DFT results

| Crystal | System | Theory | Remark | Result |
|---|---|---|---|---|
| a-Al2O3 with a surface OH coverage of 7.2 per nm² | reaction [C6H6N]* + Mo(CO)6 → [C6H6N]Mo(CO)5* + CO at a full inhibitor layer of aniline (bound by aniline + OH* → C6H6N* + H2O; 4.5 per nm²), simulation cell cross-section 1.11 nm² | r²SCAN+rVV10 | not checked against measurements; from a constrained structure, not a true saddle; one patch of a glass that a learned potential made; the slab has a lower form | transition-state energy (relative to the separated reactants) 5.73 eV; activation barrier (from the adsorbed state) 6.08 eV |
| a-SiO2 with a surface OH coverage of 4.1 per nm² | reaction [C4H7O2]* + Mo(CO)6 → [C4H7O2]Mo(CO)5* + CO at a full inhibitor layer of butanoic acid (bound by nPrCOOH + OH* → C4H7O2* + H2O; 3.4 per nm²), simulation cell cross-section 1.45 nm² | r²SCAN+rVV10 | not checked against measurements; an unconfirmed saddle; one patch of a glass that a learned potential made; the slab has a lower form | transition-state energy (relative to the separated reactants) 0.43 eV; activation barrier (from the adsorbed state) 0.98 eV |
| clean Ru(0001) | reaction [C2H5O]* + Hf(NEtMe)4 → NEtMe* + [C2H5O]Hf(NEtMe)3 (Hf(NEtMe)4 = tetrakis(ethylmethylamido)hafnium) at a full inhibitor layer of ethanol (bound by EtOH → C2H5O* + ½ H2; 5.7 per nm²), simulation cell cross-section 1.57 nm² | optB88-vdW//r²SCAN+rVV10 | not checked against measurements; an unconfirmed saddle | transition-state energy (relative to the separated reactants) 1.36 eV; activation barrier (from the adsorbed state) 2.30 eV |
| a-Si3N4 with 4.3 NH2/nm² and 4.3 NH/nm² | reaction N-H* + SiCl4 → N-SiCl3* + HCl, simulation cell cross-section 1.16 nm² | HSE06-D3(BJ)//r²SCAN+rVV10 | r2SCAN+rVV10 missed its lab check on barriers; its edge-sharing tetrahedra may be unusually reactive; one patch of a glass that a learned potential made; the slab has a lower form | transition-state energy (relative to the separated reactants) -0.58 eV |
| a-HfO2 with a surface OH coverage of 6.7 per nm² | reaction O-H* + HfCp(NMe2)3 → O-Hf(C5H5)(NMe2)2* + HNMe2 (HfCp(NMe2)3 = (cyclopentadienyl)tris(dimethylamido)hafnium) at a full inhibitor layer of hexanethiol (bound by HexSH + OH* → C6H13S* + H2O; 4.2 per nm²), less one molecule per cell,, simulation cell cross-section 1.19 nm² | rev-vdW-DF2//r²SCAN+rVV10 | not checked against measurements; a surface atom is drawn up, over an unknown barrier; an unconfirmed saddle; one patch of a glass that a learned potential made | transition-state energy (relative to the separated reactants) 1.08 eV; activation barrier (from the adsorbed state) 1.92 eV; shift of the transition-state energy by the inhibitor (inhibited less uninhibited surface, each at its best site) 2.49 eV |
| bare W(110) | reaction Hf(NMe2)4 → C8H23HfN4* + H* (by C-H scission; Hf(NMe2)4 = tetrakis(dimethylamido)hafnium) at a full inhibitor layer of pyridine (bound by pyridine → C5H4N* + ½ H2; 4.7 per nm²), 1.48 nm² cell | r²SCAN+rVV10 | not checked against measurements; the inhibitors move aside, over an unknown barrier | transition-state energy (relative to the separated reactants) 1.49 eV; activation barrier (from the adsorbed state) 2.18 eV; shift of the transition-state energy by the inhibitor (inhibited less uninhibited surface, each at its best site) 5.11 eV; reaction energy (from the separated reactants to the adsorbed products) 0.72 eV |